[DFT (r2SCAN)] SrCu₄Sn₂ in I4/mcm: fraction of the positive contribution to thermal expansion canceled by modes with negative Grüneisen parameters at room temperature (r2SCAN) = 0.00 %, orientationally averaged coefficient of linear thermal expansion αL at room temperature from fully quasiharmonic r²SCAN calculations = 19.7 10⁻⁶/K
[DFT (r2SCAN)] CaPd₂As₂ in I4/mmm: fraction of the positive contribution to thermal expansion canceled by modes with negative Grüneisen parameters at room temperature (r2SCAN) = 0.00 %, orientationally averaged coefficient of linear thermal expansion αL at room temperature from fully quasiharmonic r²SCAN calculations = 19.6 10⁻⁶/K